Q: What does HSE give for La3Ni2N6 (I4/mmm)?
A: The calculated band gap is 0.00 eV.

Task: estimate the LDA result for rhombohedral NaAg<sub>2</sub>GaCl<sub>6</sub> (R3) (remark: doubtful: it includes the strain energy of another functional's geometry).
Answer: formation energy -1.15 eV per atom

Q: What does PBEsol+SOC give for trigonal CaRh<sub>2</sub>O<sub>6</sub> (P-31m)?
A: The density of states within about 0.2 eV of the Fermi level is 0.847 states/eV per atom, the largest spin moment on one atom is 0.570 μB and the largest orbital moment on one atom, in size is 0.009 μB.

Q: What does ωB97X give for Mg4AlGaO7 (P63/mmc)?
A: The calculated band gap is 9.92 eV.

Q: What does r²SCAN give for In3Al2PSb4 (C2) (+3% biaxial strain in the (001) plane)?
A: The mean electron effective mass is 0.05 electron masses.

Task: estimate the HSE result for ThSi2-type YSi<sub>2</sub> ((110) in-plane biaxial strain of -0.5%).
Answer: calculated band gap 0.00 eV
In experiments on unstrained YSi2 (phase not stated), the band gap is 0 eV (metallic, no gap).

Q: What does HSE give for monoclinic Li<sub>2</sub>Ni<sub>2</sub>TeO<sub>6</sub> (C2/m) (remark: not the ground state)?
A: The calculated band gap is 3.67 eV.

Q: What does HSE give for monoclinic Ni<sub>4</sub>Co<sub>2</sub>AuIn<sub>3</sub> (Pm) ((001) in-plane biaxial strain of +1.5%)?
A: The calculated band gap is 0.00 eV.

Q: What does r²SCAN-L give for orthorhombic W<sub>2</sub>Mo<sub>2</sub>CrC<sub>5</sub> (Amm2) ((001) in-plane biaxial strain of -1.5%)?
A: The density of states within about 0.2 eV of the Fermi level is 0.204 states/eV per atom.

Q: What does optB88-vdW give for orthorhombic CsO<sub>2</sub>Cl (Cmcm) ((100) in-plane biaxial strain of +3%)?
A: The hole mass (harmonic mean over directions) is 2.321 m_e.

Task: estimate the HSE result for monoclinic Ge<sub>3</sub>Si (P2<sub>1</sub>/m) ((001) in-plane biaxial strain of +1%).
Answer: calculated smallest direct gap 0.512 eV

Q: What does r²SCAN give for BaSrSTe (R3m)?
A: The bulk modulus is 39 GPa.

Task: estimate the r²SCAN+D3(BJ) result for trigonal GaBiSe<sub>2</sub>Te (P3m1) (+1.6% biaxial (0001) strain at constant perpendicular cell length).
Answer: density of states within about 0.2 eV of the Fermi level 0.043 states/eV per atom, energy relative to the unstrained cell 4.302 meV/atom and mean in-plane stress, positive in tension 1.613 GPa

Task: estimate the LDA result for tetragonal AgFeRh<sub>4</sub>Al<sub>2</sub> (P4/mmm) (remark: doubtful: it includes the strain energy of another functional's geometry).
Answer: formation energy -0.46 eV per atom

Task: estimate the r²SCAN+rVV10 result for tetragonal CoAu<sub>5</sub> (P4/mmm) ((001) in-plane biaxial strain of +1.5%) (remark: doubtful: the run may have ended in a false, metastable or unconverged electronic or spin state).
Answer: volume 16.5 Å³ per atom

Task: estimate the GGA-PBEsol result for InAl11O17 (P63/mmc) (+2% biaxial strain in the (10-10) plane).
Answer: calculated smallest direct gap 3.841 eV

Q: What does MACE-MPA-0 (machine-learned potential) give for tetragonal Cs<sub>2</sub>MnBr<sub>4</sub> (I4/mmm) (remark: not the ground state)?
A: The bulk modulus is 7 GPa.

Q: What does GGA-PBEsol give for tetragonal InAl<sub>4</sub>As<sub>4</sub>Sb (I-4m2) (+2.4% biaxial (001) strain at constant perpendicular cell length)?
A: The hole mass (harmonic mean over directions) is 0.143 m_e, the energy relative to the unstrained cell is 12.31 meV/atom and the mean in-plane stress, positive in tension is 3.130 GPa.

Q: What does HSE06+D3 give for triclinic C<sub>16</sub>H<sub>4</sub>Br<sub>4</sub>N<sub>4</sub> (P-1) (remark: doubtful)?
A: The hole mass (harmonic mean over directions) is 1.062 m_e.

Task: estimate the HSE result for trigonal LiHf<sub>2</sub>Cl<sub>6</sub> (P-31m) (at 1.5 gigapascals).
Answer: density of states within about 0.2 eV of the Fermi level 0.549 states/eV per atom

Q: What does r²SCAN give for Cr3Si-type Nb<sub>3</sub>Pt ((110) in-plane biaxial strain of -1%)?
A: The density is 11.50 g/cm³, the mean distance to the nearest neighbour is 2.648 Å, the shortest distance from Pt to its first shell of neighbours is 2.868 Å, the longest distance from Pt to its first shell of neighbours is 2.906 Å and the strain normal to the (110) plane is 0.973 %.
In experiments on unstrained Nb3Pt (Pm-3n), the density is 11.5 g/cm³.

Q: What does GGA-PBEsol give for Ti3Ga4 (Immm) (+2% uniaxial strain along [100])?
A: The density of states within about 0.2 eV of the Fermi level is 0.524 states/eV per atom, the energy relative to the unstrained cell is 1.999 meV/atom and the uniaxial stress, positive in tension is 2.426 GPa.

Q: What does WC give for CMn₂ (C2/m, #12) (up-down-up-down spin configuration)?
A: The density of states within about 0.4 eV of the Fermi level is 1.098 states/eV per atom and the largest spin moment on one atom is 1.589 μB.

Q: What does WC give for PdTe (Fm-3m) (+1.5% biaxial strain in the (001) plane)?
A: The lowest optical phonon at the zone centre (negative if imaginary) is 123.7 cm⁻¹.